Calculated properties

| Formula | Space group | Theory | Energy of mixing from Y2O3 and Ga2O3 in the R-3c structure [meV/atom] |
|---|---|---|---|
| yttrium gallium oxide YGa$_3$O$_6$ | R3 | SevenNet-l3i5 (machine-learned potential) | 38.87 |